DFT results

| Compound | Space group | Method | Work function [eV] |
|---|---|---|---|
| Rh<sub>3</sub>CeB<sub>2</sub>(11-22) | P6/mmm, no. 191 | r²SCAN | 3.6 |